DFT results

## reaction Ti(C6H6)2* → Ti(cyclo[CCHCHCHCHCH])(C6H6)* + H* on Si-terminated C54-TiSi2(111) precovered with 1.7 C6H6 per nm², 1.82 nm² cell
r²SCAN+rVV10//rev-vdW-DF2 results
remark: the same calculation in rev-vdW-DF2 missed its lab check on clean surfaces' barriers; the barrier may be too low, as DFT didn't follow the whole path; any barrier to entering the layer is left out
energy of the transition state relative to the gas-phase reactant: -0.63 eV

## monoclinic (P21/c) ZrO2 with Zn on 3.12% of the cation sites and compensating vacancies on 1.56% of the O sites, clamped to the polar phase's (111) plane at +2% biaxial strain, in its own lowest orientation, one quasi-random Zr31ZnO63 cell
HSE06 on r²SCAN+rVV10 geometries results
remark: not checked against measurements
highest filled level relative to the polar Pca21 film's (aligned at the anions): -0.13 eV
lowest empty level relative to the polar Pca21 film's (aligned at the anions): -0.06 eV